DFT results

1. wurtzite GaN (P63mc), complex formed by a substitutional Be impurity at the Ga site and a substitutional B impurity at the Ga site (Be_Ga–B_Ga), charge 0, Cs symmetry, local vibrational mode: the 2nd highest of 11, shared by the defect's Be and B: r2SCAN mode kinetic energy fraction on the defect B 0.32, mode kinetic energy fraction on the defect Be 0.24, squared amplitude of the normalised mass-weighted eigenvector on one N atom at a distance of 1.69 Å from the defect Be 0.06, squared amplitude of the normalised mass-weighted eigenvector on one N atom at a distance of 1.60 Å from the defect B 0.06, squared amplitude of the normalised mass-weighted eigenvector on one N atom at a distance of 1.70 Å from the defect Be 0.06, squared amplitude of the normalised mass-weighted eigenvector on one N atom at a distance of 1.67 Å from the defect B 0.05
2. wurtzite AlN (P63mc), B on Al's site next to Si on Al's site, charge 0, C1 symmetry, local vibrational mode: the highest of 3, mainly a stretch of N-Si: r2SCAN squared amplitude of the normalised mass-weighted eigenvector on one N atom at a distance of 1.69 Å from the defect Si 0.68, mode kinetic energy fraction on the defect Si 0.21, inclination to the c axis of the motion of the silicon atom in the defect 69 deg